Within r²SCAN, U2Co2Sn (Pbam) is found to have a K0 of 97 GPa.
Within PBE, Sr2RhTaO6 (P2_1/c) is found to have a formation energy per atom of -2.46 eV/atom.
Within r2SCAN+rVV10, Hf2PTe2 (P-3m1) is found to have a formation energy per atom of -1.17 eV/atom.
LaMnNi4 (P6_3/mmc) was studied in r²SCAN, where its density equals 8.09 g/cm³, its atomisation energy per atom equals 4.53 eV/atom and its DOS at the Fermi level equals 0.659 per eV per atom.
Cs2Mn3Te4 (C222) was studied in r2SCAN+rVV10, where its formation energy per atom equals -0.95 eV/atom.
NaBaW2O6 (P4/mmm) was studied in r²SCAN, where its density equals 8.31 g/cm³, its atomisation energy per atom equals 6.05 eV/atom and its DOS at the Fermi level equals 0.153 per eV per atom.
ordered Zr0.5Ti0.5O2 (Pnnm) was studied in r2SCAN+rVV10, where its formation energy per atom equals -3.53 eV/atom. In the lab, ZrTiO4 (Pbcn) shows a formation enthalpy of -2024.1 kJ/mol (298 K).
K2GeF6 (potassium fluorogermanate) (P-3m1) was studied in r²SCAN, where its magnetic moment equals 0.00 μB per atom.
Within r2SCAN+rVV10, LaAcF6 (Pmmn) is found to have a formation energy per atom of -4.57 eV/atom.
BiInSe2 (P-3m1) was studied in r2SCAN+rVV10, where its magnetic moment equals 0.00 μB per atom.
Within r²SCAN, NaRe2ON3 (Pm) is found to have a cell volume per atom of 12.0 Å3/atom.
Within PBE, C14 Laves phase KAu2 (P6_3/mmc) is found to have a formation energy per atom of -0.30 eV/atom.
MgAl2S4 (Pc) was studied in r²SCAN, where its magnetic moment equals 0.00 μB per atom.
Within PBE, Rb2WO4 (dirubidium tungstate) (P-3m1) is found to have a formation energy per atom of -2.20 eV/atom.
Ca(HSO4)2·H2O (C2) was studied in the Bethe-Salpeter equation (on r2SCAN's bands), where its BSE binding energy of the lowest singlet exciton equals 1.547 eV, its energy of the first non-dark singlet exciton relative to the lowest singlet equals 0.000 meV and its exciton singlet–triplet splitting equals 347.7 meV.
Within PBEsol, Tl2PbO2 (R-3m) is found to have a magnetic moment of 0.00 μB per atom.